DFT results

Q: What does HSE06 give for ruthenium incorporated on the silicon sublattice in ordered Ge₀.₂₅Si₀.₇₅ (space group P-4m2) (ordered alloy, Wyckoff position 1c coordinated by 4 Si atoms at 2.36 Å on average)?
A: The shortest Ru–Si bond length, q = 0 is 2.30 angstrom and the Δr(Ru) from the lattice site, q = 0 is 0.04 angstrom.

Q: What does HSE06 give for ruthenium incorporated on the germanium sublattice in zincblende Ge₀.₅Si₀.₅ (space group F-43m)?
A: The shortest Ru–Si bond length, q = 0 is 2.31 angstrom, the Δr(Ru) from the lattice site, q = 0 is 0.06 angstrom, the shortest Ru–Si bond length, q = -1 is 2.28 angstrom and the Δr(Ru) from the lattice site, q = -1 is 0.13 angstrom.